crystal, case, method, remark, "vacancy formation energy (relative to O2 at 0 K, uncorrected) [eV]"
"MFM capacitor at V = 0 (film: Pca21 Hf0.5Zr0.5O2 (001), both electrodes: Mo (110))", "8 cation planes thick, ordered alloy, bcc Mo strained to fit the film, abrupt single-domain model, polarization counted from cubic fluorite, polarized from bottom to top, with one O vacancy between cation planes 6 and 7 from the bottom, on a site that is fourfold in the bulk, one per 79 Å², neutral cell", PBEsol on r2SCAN+rVV10 geometries, not checked against measurements, 5.78
a shorted capacitor of polar (Pca21) Hf0.5Zr0.5O2 (001) between Ti-ended TiN(111) electrodes, "8 cation planes thick, ordered alloy, rock-salt TiN strained to fit the film, abrupt single-domain model, polarization counted from cubic fluorite, polarized from bottom to top, with one O vacancy between cation planes 6 and 7 from the bottom, on a site that is fourfold in the bulk, one per 79 Å², neutral cell", PBEsol with a finer k-mesh on r2SCAN+rVV10 geometries, not checked against measurements; the film became distorted at an interface, 5.81